Compound; Space group; Theory; Magnetic moment [μB per atom]
Li2FeCrF7; Imm2; r2SCAN; 0.09